formula & symmetry & system & functional & result \\
\hline
MgZr3 & I4/mmm & +1.5% biaxial strain in the (001) plane, other dimensions held & r²SCAN & average nearest-neighbor distance 3.185 Å; shortest Mg–neighbor distance in the first coordination shell 3.185 Å; longest center-to-vertex distance in the Mg coordination polyhedron 3.209 Å \\
Sc3AsSe3Te3 & R3m & - & r2SCAN+D3(BJ) & enthalpy of formation -1.30 eV per atom \\